Calculated properties

Within PBEsol on HSE06 bands, electrons in thortveitite (Sc2Si2O7) (C2/m) is found to have a DOS effective mass including valley degeneracy at room temperature of 1.9 m_0, an effective density of states (300 K) of 6.6 ×10¹⁹ per cm³, a modeled Seebeck coefficient at a carrier concentration of 1 × 10¹⁸ cm⁻³ and 300 K of -520 μV/K, a PF_max (model, 300 K) of 4.0 μW/(cm K²), an optical permittivity ε_opt of 3.10 and a static dielectric constant of 10.2.